Computed values

r2SCAN predicts that Ba2MgAg3As4 [P-4m2, #115] has an absorption cross section per unit volume of a small sphere in water from 400 to 700 nm of 11 μm²/μm³ and an absorption cross section per unit volume of a small sphere in water from 700 to 1350 nm of 12 μm²/μm³.
r2SCAN gives ScNi2Sb [P63/mmc, #194] an absorption cross section per unit volume of a small sphere in water from 400 to 700 nm of 15 μm²/μm³ and an absorption cross section per unit volume of a small sphere in water from 700 to 1350 nm of 6.1 μm²/μm³.
r2SCAN gives YCuAl3 [I4mm] an absorption cross section per unit volume of a small sphere in water from 400 to 700 nm of 12 μm²/μm³ and an absorption cross section per unit volume of a small sphere in water from 700 to 1350 nm of 4.6 μm²/μm³.
r2SCAN gives SrLa2Au [P4mm, #99] an absorption cross section per unit volume of a small sphere in water from 400 to 700 nm of 27 μm²/μm³ and an absorption cross section per unit volume of a small sphere in water from 700 to 1350 nm of 5.0 μm²/μm³.